First-principles data

Within r2SCAN+rVV10, Cs2Mg2CdS4 [Ibam] is found to have a magnetization M of 0.0 μB/atom. Y2C2Te [I4_1/amd] was studied in r2SCAN+rVV10, where its magnetization M equals 0.0 μB/atom. Within r2SCAN+rVV10, Hf2TeS3 [C2/m] is found to have a magnetization M of 0.0 μB/atom. Ni5SnSi [P4/mmm] was studied in r²SCAN, where its magnetization M equals 0.0 μB/atom. Within r²SCAN, In3GaO6 [Pna2_1] is found to have a magnetization M of 0.0 μB/atom. Within r²SCAN, Sr16PoTe15O64 [P2] is found to have a magnetization M of 0.0 μB/atom. LuCoSi [P4/nmm] was studied in r²SCAN, where its magnetization M equals 0.0 μB/atom. TlBaF5 [R-3] was studied in r²SCAN, where its magnetization M equals 0.0 μB/atom. Ta6Al7 [R-3m] was studied in r²SCAN, where its magnetization M equals 0.0 μB/atom. Within r²SCAN, CoPdN [P4/mmm] is found to have a magnetization M of 0.0 μB/atom. Within r2SCAN+rVV10, La3NTe [Cmcm] is found to have a magnetization M of 0.0 μB/atom. B2TeO6 [P2_1/c] was studied in r2SCAN+D4, where its magnetization M equals 0.0 μB/atom. Within r²SCAN, LiGeTa2O6 [R3m] is found to have a magnetization M of 0.0 μB/atom. NiIn5V6O24 [P-1] was studied in r2SCAN+U (remark: the magnetic order is undecided), where its magnetization M equals 0.0 μB/atom. Ac2GaAlO6 [P4/mmm] was studied in r²SCAN, where its magnetization M equals 0.0 μB/atom. Within r²SCAN, HfZrIr2 [Cmcm] is found to have a magnetization M of 0.0 μB/atom.